Calculated properties

Ba4Zr2SnTeO12 (R3); DFT-HSE06; calculated band gap: 3.29 eV